With r2SCAN, we obtain for ottemannite (tin sesquisulfide) (+1.5% uniaxial strain along [010], other dimensions held) (remark: without LO-TO splitting) a highest optical phonon frequency at Γ of 317 cm⁻¹. Calculations on La2LuAlS6 (R3) with r2SCAN (remark: without LO-TO splitting) yield a highest optical phonon frequency at Γ of 369 cm⁻¹. Calculations on RbMg4P2As (#123) (+3.6% uniaxial strain along [100]) with r2SCAN (remark: without LO-TO splitting) yield a highest optical phonon frequency at Γ of 363 cm⁻¹. Calculations on Mn2FeMoO6 (R3) with MACE-MPA-0 (machine-learned potential) (remark: doubtful: it relaxed to a cell whose proportions differ from the given one's by over 8%; without LO-TO splitting) yield a highest optical phonon frequency at Γ of 557 cm⁻¹.